First-principles data

When gaseous MnO2F (name: fluorodioxomanganese) is calculated with B2GP-PLYP-D3(BJ)//ωB97X-D3(BJ) (remark: not checked against measurements; a ground state's spin is unsure; spin-contaminated), the adiabatic ionisation potential (AIP) for forming the rearranged cation is 10.14 eV, the vertical EA is 2.79 eV and the VDE of the anion is 3.90 eV. We ran r²SCAN-D4//ωB97X-D3(BJ) on gaseous Re(NMe2) (name: (dimethylamido)rhenium) (remark: not checked against measurements; a ground state's spin is unsure) and found that its adiabatic ionization potential is 6.43 eV. We ran CCSD(T)//ωB97X-D3(BJ) on gaseous La(NH2) (name: amidolanthanum) (remark: not checked against measurements) and found that its adiabatic ionization potential is 5.46 eV, its vertical EA is 0.44 eV, its adiabatic electron affinity is 0.49 eV and its VDE of the anion is 0.56 eV. When gaseous GaClBr2 (name: dibromochlorogallium) is calculated with B2GP-PLYP-D3(BJ)//ωB97X-D3(BJ) (remark: not checked against measurements), the adiabatic ionization potential is 10.49 eV, the vertical EA is 0.63 eV, the adiabatic electron affinity is 1.95 eV and the VDE of the anion is 3.13 eV. We ran PBE0-D3(BJ)//ωB97X-D3(BJ) on gaseous CoCl2(PH3) (name: dichloro(phosphine)cobalt) (remark: not checked against measurements; a ground state's spin is unsure) and found that its adiabatic ionization potential is 9.00 eV. We ran ωB97M-V//ωB97X-D3(BJ) on gaseous SF (name: sulfur monofluoride) and found that its adiabatic ionization potential is 10.15 eV and its adiabatic electron affinity is 2.24 eV. When gaseous PCl2(NEtMe) (name: dichloro(ethylmethylamino)phosphine) is calculated with r²SCAN-D4//ωB97X-D3(BJ) (remark: not checked against measurements; the ion is at best metastable), the adiabatic ionization potential is 8.21 eV. When gaseous MnMe2 (name: dimethylmanganese) is calculated with B2GP-PLYP-D3(BJ)//ωB97X-D3(BJ) (remark: not checked against measurements; spin-contaminated), the adiabatic ionization potential is 7.88 eV, the vertical EA is 0.23 eV, the adiabatic electron affinity is 0.29 eV and the VDE of the anion is 0.24 eV. We ran r²SCAN-D4//ωB97X-D3(BJ) on gaseous AlBr (name: aluminium monobromide) and found that its adiabatic ionization potential is 8.80 eV. When gaseous GaH2Et (name: ethyldihydridogallium) is calculated with ωB97M-V//ωB97X-D3(BJ) (remark: not checked against measurements), the adiabatic ionization potential is 8.74 eV, the adiabatic electron affinity is 0.10 eV and the VDE of the anion is 0.75 eV. We ran B2GP-PLYP-D3(BJ)//ωB97X-D3(BJ) on gaseous TeS2 (name: tellurium disulfide) (remark: not checked against measurements) and found that its adiabatic ionisation potential (AIP) for forming the rearranged cation is 8.45 eV, its vertical EA is 2.37 eV and its VDE of the anion is 2.87 eV. When gaseous AuBr2 (name: gold dibromide) is calculated with r²SCAN-D4//ωB97X-D3(BJ) (remark: not checked against measurements; includes a large, rough spin-orbit shift; a ground state's spin is unsure; the ion may have a lower form), the adiabatic ionisation potential (AIP) for forming the rearranged cation is 10.76 eV.